## GaHgCsF₆ (space group P312)
LDA results
remark: doubtful
hole mass (harmonic mean over directions): 8.125 m_e

## C2H4N2Te2 (space group P21/c)
rVV10 results
volume: 15.9 Å³ per atom

## AgC₆F₅ (space group Cmcm)
r2SCAN+D3(BJ) results
electron effective mass: 1.41 electron masses

## AlGa₂Mn₆ (space group C2/m)
PBEsol results
remark: doubtful
volume: 11.6 Å³ per atom

## SnSr₂S₃ (space group C2/c)
optB88-vdW results
remark: doubtful
electron effective mass: 0.40 electron masses

## post-perovskite MgSiO₃, ε_[100] = +1.2%, uniaxial
rigid-ion Morse (force field) results
energy relative to the unstrained cell: 1.557 meV/atom
uniaxial stress, positive in tension: 4.729 GPa

## MnTaSe₅ (space group P2₁/m), ferromagnetic order
BEEF-vdW results
magnetic moment: 0.52 μB per atom

## Al₃Ga₂AsSb₄ (space group Cm), ε_[010] = -1%, uniaxial
mBJ results
remark: doubtful
electron effective mass: 0.19 electron masses

## MnFe (space group P6mm)
HISS results
remark: doubtful: it includes the strain energy of another functional's geometry
energy relative to the P-3m1 order: -2477 meV/atom

## Ga₂CdPtBa (space group I4̄m2), ε_[110] = -1.5%, uniaxial
r2SCAN results
volume: 23.0 Å³ per atom

## ZrMoSi (space group I4/mmm)
PBEsol results
calculated band gap: 0.00 eV

## O'3-NiNaO₂, +1.5% biaxial strain parallel to (001)
MACE-MPA-0 (machine-learned potential) results
energy relative to the unstrained cell: 4.418 meV/atom
mean in-plane stress, positive in tension: 4.452 GPa

## Ag₇Cu (space group Fm3̄m)
MACE-MPA-0 (machine-learned potential) results
formation energy: 0.05 eV per atom

## Ti3Pt4Bi4 (space group I-42m), -2% biaxial strain in the (100) plane
GW (G0W0 from HSE06) results
calculated band gap: 0.69 eV

## PbRuBa₂S₆ (space group P4/mmm)
r2SCAN results
reflectance at 589 nm: 27.15 %
refractive index at 589 nm: 1.771
extinction coefficient at 589 nm: 1.430
refractive index at 193 nm: 1.675
extinction coefficient at 193 nm: 1.525

## Li3AsO4 (space group P-43n), +1.5% biaxial strain in the (001) plane
r2SCAN results
calculated band gap: 4.73 eV